{"compound": "Si0.5Ge0.5(100)-(2×1), with one H on each dimer atom", "system": "etch step (*GeH)(*Si)2SiH + H2O2(g) → (*Si)2SiH(OH) + *GeH(OH) (H2O2 breaking the Si-Ge dimer bond), at the Si that starts bonded to H at 1.49, Si at 2.35, Si at 2.36 and Ge at 2.46 Å, whose 2.46 Å bond breaks, 1.22 nm² cell", "method": "r2SCAN+rVV10", "remark": "one random arrangement of the alloy", "Δμ per cell along the outward normal (final minus initial surface, any gaseous product removed) [e Å]": -0.01}
{"compound": "clean (110) facet of GaAs", "system": "etch step *GaF + HF(g) → *GaF-F + H (on 1 As) (HF splitting its H-F bond; once the site has reacted with 1 HF), 1.35 nm² surface cell", "method": "r2SCAN+rVV10", "remark": "the saddle covers only a later part of the step", "change in surface-normal dipole per cell at the TS vs. the pre-reaction surface (outward positive) [e Å]": -0.03}
{"compound": "amorphous Si3N4 surface with 4.3 F/nm² and 4.3 NH/nm²", "system": "etch step (*N)3SiF + CF4(g) → (*N)2SiF2 + *N(CF3) (CF4 breaking the Si-N back bond), site: Si, initial bonds: F 1.58 Å, N 1.73 Å, N 1.77 Å, N 1.80 Å, bond broken: 1.73 Å, cell area: 1.16 nm²", "method": "r2SCAN+rVV10", "remark": "a structure isn't fully relaxed; one patch of a glass that a learned potential made; one site of one small amorphous model; the surface is metastable, as it has a lower form", "change in surface-normal dipole per cell at the TS vs. the pre-reaction surface (outward positive) [e Å]": 0.40, "net charge on the reacting N atom at the transition state from Hirshfeld population analysis [e]": -0.34, "net charge on the reacting Si atom at the transition state from Hirshfeld population analysis [e]": 0.48, "net charge on the reacting C atom at the transition state from Hirshfeld population analysis [e]": 0.41, "net charge on the reacting F atom at the transition state from Hirshfeld population analysis [e]": -0.17}
{"compound": "(0001) face of 4H-SiC with one hydrogen atom bonded to every surface silicon atom", "system": "etch step (*C)3Si• + IF5(g) → (*C)3SiF + IF4(g) (the dangling bond taking F from IF5), 0.98 nm² surface cell", "method": "r2SCAN+rVV10", "remark": "on the hexagonally stacked one of this polytype's two terraces", "Δμ per cell along the outward normal (final minus initial surface, any gaseous product removed) [e Å]": -0.10}
{"compound": "monolayer WS2", "system": "etch step F2(g) → 2 F (together on 1 S) (F2 breaking its F-F bond), 1.39 nm² cell", "method": "r2SCAN+rVV10", "dipole change Δμ per cell along the outward surface normal (adsorbed-product state minus starting surface) [e Å]": -0.21}
{"compound": "Si(100)-2×1 slab with the dangling bond of every dimer atom saturated by one H", "system": "reaction Si-H* + BMe3 → Si-BMe2* + CH4 (ligand exchange on a hydrogen-ended surface), 1.18 nm² supercell", "method": "r2SCAN+rVV10", "out-of-plane dipole moment change per cell from the starting surface to the transition state (outward positive) [e Å]": 0.16, "Hirshfeld charge Q_Hirsh (reacting Si, TS) [e]": 0.09, "Hirshfeld charge Q_Hirsh (reacting H, TS) [e]": 0.03, "Hirshfeld charge Q_Hirsh (reacting B, TS) [e]": 0.02, "Hirshfeld charge Q_Hirsh (reacting C, TS) [e]": -0.10, "Δμ_z per cell (z outward, surface after the step minus surface before, any gaseous product removed) [e Å]": 0.18}
{"compound": "α-cristobalite SiO2(101) at a hydroxyl coverage of 4.9 nm⁻² (one OH per silanol Si)", "system": "reaction O-GaEt2* + H2O2 → O-GaEt(OEt)* + H2O (oxidant's insertion; following O-H* + GaEt3 → O-GaEt2* + C2H6; the grafted Ga is bonded to one O and one OH of the surface), 1.63 nm² supercell", "method": "r2SCAN+rVV10", "remark": "the saddle covers only a later part of the step", "out-of-plane dipole moment change per cell from the starting surface to the transition state (outward positive) [e Å]": 0.06}
{"compound": "Ge(111), with one H on each top Ge atom", "system": "etch step (*Ge)2GeH2 + H(g) → (*Ge)GeH3 + *Ge• (H• breaking the Ge-Ge back bond; once the site has reacted with 1 H2), 1.25 nm² cell", "method": "r2SCAN+rVV10", "remark": "includes the relief of any strain from the step before", "dipole change Δμ per cell along the outward surface normal (adsorbed-product state minus starting surface) [e Å]": -0.01}
{"compound": "clean (110) facet of In0.5Ga0.5As", "system": "etch step ClF3(g) → ClF (near the surface, with no covalent bond to it) + F (on 1 As) + F (on 1 In) (ClF3 breaking its Cl-F bond), 1.46 nm² surface cell", "method": "r2SCAN+rVV10", "remark": "a lower product lies off this path; the alloy is an ordered stand-in", "dipole change Δμ per cell along the outward surface normal (adsorbed-product state minus starting surface) [e Å]": -0.75}